First-principles data

| compound | system | theory | shortest N-Zr bond length between adsorbate and surface [angstrom] | smallest H-acceptor separation among adsorbate-donated N-H···O hydrogen bonds [angstrom] | maximum change in C–N bond length upon adsorption [angstrom] | maximum change in N–H bond length upon adsorption [angstrom] |
|---|---|---|---|---|---|---|
| tBuNH2 adsorbed on bare monoclinic ZrO2(-111) | adsorbed without dissociation, 0.75/nm² | r²SCAN+rVV10 | 2.40 | 2.06 | 0.021 | 0.015 |